Calculated properties

With r2SCAN+rVV10, we obtain for NiSbTe₃ (C2/m, monoclinic) a L* (CIELAB colour) of 80, a color coordinate a* of 0.00, a yellowness (b*) of 0.00 and a metric chroma C*ab of 0.00.

With r2SCAN+U, we obtain for FeV₂O₅ (Cmcm, orthorhombic) a CBM effective mass of 4.80 m_e.

With r2SCAN+rVV10, we obtain for Fr2MnS2 (Ibam) an electron effective mass me* along the a direction of 0.28 m_e, an electron mass parallel to the b-axis of 0.30 m_e and an electron effective mass along [001] of 0.33 m_e.

With r2SCAN meta-GGA, we obtain for NaAc(SO4)2 (P-1) an energy above the convex hull of 0.0 meV atom⁻¹, a cohesive energy Ec of 5.05 eV per atom, a calculated density of 4.61 g cm⁻³ and a formation energy E_f calculated with spin–orbit coupling (SOC) of -2.283 eV per atom.

With r2SCAN+rVV10, we obtain for AgHgI₂ (P1̄, triclinic) a stiffness matrix element C24 of -5.3 GPa, a stiffness matrix element C25 of -0.1 GPa, a stiffness matrix element C26 of 2.7 GPa, a stiffness matrix element C34 of 3.0 GPa, a stiffness matrix element C35 of -0.5 GPa and a stiffness matrix element C36 of 1.5 GPa.

With r2SCAN meta-GGA, we obtain for Mn₂Co₃IrAl₂ (P4̄m2, tetragonal) a bulk modulus B of 202 GPa.

With r2SCAN meta-GGA, we obtain for MnGa₅ (I4/mcm, tetragonal) a worst-axis resistivity scaling figure of merit ρ0 × λ of 17.2 ×10⁻¹⁶ Ω m².

Calculations on RbSbBrF₃ (P1̄, triclinic) with r2SCAN meta-GGA yield a valence-band separation Ev1 − Ev2 of 0.11 eV.